First-principles data

## Ta-Ru compound TaRu2 (I41/amd), (001) slab, 12.0 Å film
r2SCAN+SOC results
N(E) within ~0.2 eV of E_F: 0.868 states/eV per atom

## hafnium niobium carbide Hf4NbC5 (I4/m)
DFT (LDA) results
N(E) within ~0.4 eV of E_F: 0.218 states/eV per atom

## W-Mo-Cu-Al compound W3MoCu2Al10 (P4/mmm), Ge_Al (next to 6 Al, 2 Cu, 1 Mo and 3 W), 1 in 20
DFT-r2SCAN results
cell length a: 5.320 Å
unit-cell parameter c: 8.184 Å
mean dopant-site bond length (CN = 12): 2.761 Å
ΔV_atom/V_atom: -0.019 %

## Ru-Pd-Pt compound RuPd2Pt6 (Immm)
DFT-r2SCAN results
remark: doubtful
N(E) within ~0.4 eV of E_F: 1.533 states/eV per atom
largest atomic spin magnetic moment: 0.000 Bohr magnetons
mixing energy relative to RuPt8 and RuPd8 in the I4/mmm structure: -1.032 meV atom⁻¹

## VAs4 (C2/c)
PBEsol+DMFT results
largest screened d-shell local moment in the paramagnetic phase: 0.883 Bohr magnetons
maximum equal-time d-shell moment: 2.101 Bohr magnetons
quasiparticle mass renormalization: 1.927

## Hf2ZrS4Se2 (P3m1), Te substituting for Se (next to 3 Hf), 1 in 8
GW (G0W0@HSE06) results
theoretical maximum bandgap in the neighbourhood of the Fermi energy: 1.058 eV
theoretical E_gap (HOMO-LUMO): 1.058 eV

## calcium aluminum silicon nitride (CaAlSiN3) (P21)
DD-r2SCANH results
theoretical maximum bandgap in the neighbourhood of the Fermi energy: 5.628 eV
theoretical E_gap (HOMO-LUMO): 5.628 eV
expt.: CaAlSiN3 (Cmc21): optical gap 5.3 eV (powder, absorption edge, approximate, diffuse reflection)

## Sc-Zr-Co-Zn compound ScZrCoZn (F-43m), Hf_Zr, 25% Hf
HSE12s results
N(E) within ~0.4 eV of E_F: 0.432 states/eV per atom